First-principles data

formula  space group  case  method  remark  result  lab value
InAl2AsP2  Cm, monoclinic  -  DFT (PBEsol)  -  ε_s 12.0  -
calcite-type indium borate  -  -1.5% biaxial strain parallel to (10-10)  HSE06@PBE  -  theoretical band gap 4.75 eV  unstrained InBO3 (calcite type, R-3c): band gap = 5.3 eV (powder)
ZrSnS2Se2  -  2D form, strained -1.2% along both in-plane axes  DFT (PBE)  -  workfunction 5.85 eV  -
Hf6CoNi3Si6  Cm, monoclinic  -1.5% biaxial strain parallel to (001)  DFT (PBEsol)  -  volume 14.5 Å³ per atom  -
Sr3HfTiO7  I4mm, tetragonal  -0.75% uniaxial deformation along [001]  DFT (PBEsol)  -  E(ε) − E(0) 0.643 meV/atom; σ_uniaxial (tensile > 0) -1.847 GPa  -
SnSSe  P3m1, trigonal  P3m1 chemical order, 10% hetero-pairs  r2SCAN meta-GGA  doubtful: it includes the strain energy of another functional's geometry  E_f -0.45 eV atom⁻¹  -
ReTe2  Pa-3  -  rev-vdW-DF2  -  theoretical band gap 0.00 eV  -
Tl2FeNiO4  C2/c  -  PBE+U  -  theoretical band gap on the k-point mesh, which may exceed the true gap (0 if below 0.1 eV) 0.21 eV  -
Mn2Ag4GaSi  R-3m, rhombohedral  -  WC  doubtful: it includes the strain energy of another functional's geometry  E_f 0.17 eV atom⁻¹  -
B2NP  P3m1  +1% uniaxial strain along [1-100]  GW (G0W0 from PBE)  -  theoretical minimum direct band gap 1.772 eV  -
zinc-blende gallium arsenide  -  +2% biaxial strain parallel to (110)  HSE06@PBE  -  theoretical minimum direct band gap 0.828 eV  unstrained GaAs (sphalerite, F-43m): band gap = 1.42 eV (298 K)
GeBi2STe3  -  sheet  PET-OMat-S (machine-learned potential)  -  average in-plane Young's modulus of the sheet 55.22 N/m  -
ZrO2  P42/nmc  -1.5% biaxial strain in the (100) plane  DFT (PBE)  -  E(ε) − E(0) 4.595 meV/atom; mean in-plane stress σ_∥ (positive = tensile) -4.083 GPa  -
PbTiCSn  Pmm2, orthorhombic  at 3 gigapascals  DFT-LDA  -  theoretical band gap 0.00 eV  -
ZrV4N5  Immm, orthorhombic  -1.2% uniaxial deformation along [100]  DFT (PBEsol)  doubtful  E(ε) − E(0) 1.859 meV/atom  -
GeSiO4  P21, monoclinic  -  DFT (PBE)  -  theoretical minimum direct band gap 4.028 eV  -